Computed values

At the PBEsol+SOC level, LaYMn2Al6 in Fm-3m shows a density of states within about 0.2 eV of the Fermi level of 0.383 states/eV per atom. According to TPSS, SrAg6As2 in P4/mmm (at 12 GPa) has a density of states within about 0.2 eV of the Fermi level of 0.345 states/eV per atom. According to BEEF-vdW, Cr1 Fe2 Ru1 in I4̄m2, #119 (remark: doubtful) has a density of states within about 0.2 eV of the Fermi level of 1.336 states/eV per atom, a mean Fermi velocity of 3.046 10⁵ m/s, a spin polarisation near the Fermi level of 0.93 % and a largest spin moment on one atom of 1.533 μB. At the HSE06 hybrid DFT level, In1 Sn1 Ta6 in Pm3̄, #200 shows a density of states within about 0.2 eV of the Fermi level of 0.939 states/eV per atom. According to DFT (PBEsol), C3 Cr1 Hf1 Ta2 in R3m, #160 (on the lattice of HfTa2NbC3) has a density of states within about 0.2 eV of the Fermi level of 0.658 states/eV per atom, a spin polarisation near the Fermi level of -6.35 % and a largest spin moment on one atom of 1.665 μB. According to r2SCAN meta-GGA, Ni₃C (trinickel carbide) in P6₃22, #182 has a density of states within about 0.2 eV of the Fermi level of 0.616 states/eV per atom. According to r2SCAN meta-GGA, SrAg2 in P6/mmm has a density of states within about 0.2 eV of the Fermi level of 0.367 states/eV per atom, a mean Fermi velocity of 7.503 10⁵ m/s, a shear modulus (Hill average) of 16.97 GPa, a Young's modulus (Hill average) of 44.92 GPa, an elastic constant C11 of 82.09 GPa and an elastic constant C12 of 51.92 GPa. At the DFT (PBEsol) level, Ge1 Ni5 Si1 in P4/mmm, #123 (+1% biaxial strain in the (110) plane) shows a density of states within about 0.2 eV of the Fermi level of 0.257 states/eV per atom, an energy relative to the unstrained cell of 2.348 meV/atom and a mean in-plane stress, positive in tension of 3.317 GPa. According to HISS, Al2 C1 In1 in R3̄m, #166 has a density of states within about 0.2 eV of the Fermi level of 0.098 states/eV per atom. At the vdW-DF2 level, Nb1 Ni2 Si1 in Fm3̄m, #225 shows a density of states within about 0.2 eV of the Fermi level of 0.544 states/eV per atom and a mean Fermi velocity of 4.266 10⁵ m/s. According to r2SCAN meta-GGA, Ge1 Ni1 Pd1 Y2 in Imm2, #44 has a density of states within about 0.2 eV of the Fermi level of 0.660 states/eV per atom. According to DFT (PBEsol), IrPtCuAl6 in P4mm has a density of states within about 0.2 eV of the Fermi level of 0.433 states/eV per atom. At the AM05 level, B1 Hf1 Ir6 Zr1 in F4̄3m, #216 shows a density of states within about 0.2 eV of the Fermi level of 0.390 states/eV per atom. At the DFT (PBEsol) level, Hf4 Ni3 Zn1 in P4/mmm, #123 shows a density of states within about 0.2 eV of the Fermi level of 0.768 states/eV per atom, a shear modulus (Hill average) of 45.90 GPa, a Young's modulus (Hill average) of 125.2 GPa, an elastic constant C11 of 212.2 GPa, an elastic constant C12 of 123.8 GPa and an elastic constant C13 of 127.5 GPa. According to r2SCAN meta-GGA, SrCd3Al2 in P6/mmm (on the lattice of SrAg3Al2) has a density of states within about 0.2 eV of the Fermi level of 0.281 states/eV per atom, a shear modulus (Hill average) of 42.66 GPa, a Young's modulus (Hill average) of 110.3 GPa, an elastic constant C11 of 136.4 GPa, an elastic constant C12 of 52.93 GPa and an elastic constant C13 of 63.12 GPa. At the r2SCAN meta-GGA level, Ga1 Mn2 Zn1 in P4/mmm, #123 shows a density of states within about 0.2 eV of the Fermi level of 0.538 states/eV per atom, a mean Fermi velocity of 4.276 10⁵ m/s, a spin polarisation near the Fermi level of -42.22 % and a largest spin moment on one atom of 3.209 μB.